{"formula": "amorphous In-Ga oxide (In:Ga = 1:2)", "case": "O atom (bonded to 1 In and 3 Ga; to 1 In and 2 Ga without the defect; 3.09 Å from the defect) at an O vacancy (charge 0; the missing O was bonded to 2 In and 2 Ga; nearest metals Ga at 1.8 Å, In at 1.8 Å, Ga at 2.2 Å, In at 2.8 Å and Ga at 3.5 Å)", "xc": "r2SCAN", "remark": "such values missed their lab check; a learned potential made the glass; includes a lasting rearrangement of the glass; the sign means little, as η is near 1", "NQCC C_Q for ¹⁷O [MHz]": 2.70, "quadrupolar asymmetry": 0.92}